At the LDA level, Hf4NO(110) surface (P21/c) (t_film = 9.3 Å) shows a DOS within ~0.2 eV of EF of 0.767 states/eV per atom.
According to r2SCAN, the (100) surface of Mg2C3 (C2/m) (18.6 Å film) has an EA of 3.0 eV.
At the HSE06+D3(BJ) level, a Sb_Bi⁰ center (site 3 of 3) in Sc2Bi3SbTe9 (P1) (30-atom simulation cell) shows a computed widest DOS gap near the Fermi level EF of 1.316 eV and a computed HOMO-LUMO energy gap ΔEHL of 1.316 eV.
At the LDA level, a (001) film of NiHfAs2 (about 13 Å thick (on the ordered crystal's own axes), with Sb for the outermost As) shows a DOS within ~0.2 eV of EF of 0.449 states/eV per atom.
At the HSE06 level, Cs2TcBr4I2(100) surface (I4/mmm) (t_film = 15.5 Å) shows a computed energy band gap of 0.0 eV.
According to r²SCAN+rVV10, a Mg_Bi center (site 1 of 3) in ordered Hf0.25Zr0.75Bi (Pmmn) (1/16 substitution) has a DOS within ~0.4 eV of EF of 0.557 states/eV per atom.
At the SevenNet-l3i5 (machine-learned potential) level, CaAlGeO4F (C2/c) shows a formation enthalpy of -2.7 eV atom⁻¹.
According to MS-PBEl, B19′ TiPd has a DOS within ~0.2 eV of EF of 1.006 states/eV per atom and a ⟨vF⟩ of 3.023 10⁵ m/s.